Task: estimate the PET-OMat-S (machine-learned potential) result for a Cr_W center in triclinic VTi2WC4 (space group P-1, No. 2) (1 of 4 replaced).
Answer: substitutional energy 0.4 eV

Task: estimate the HSE06 result for a Sc_In center in monoclinic In2GeSiO7 (space group Cm, No. 8) (1 of 6 replaced) (remark: doubtful: it includes the strain energy of another functional's geometry).
Answer: substitutional energy -5.3 eV

Q: What does r2SCAN+rVV10 give for a Cl_Se center (site 1 of 5) in trigonal W3TaSe5Te3 (space group P3m1, No. 156) (1 of 15 replaced)?
A: The substitutional energy is 0.8 eV.

Task: estimate the PBEsol result for Ni substituting for Nb in Ba2LaNbO6 (space group C2/m) (1 in 4).
Answer: substitutional energy 9.2 eV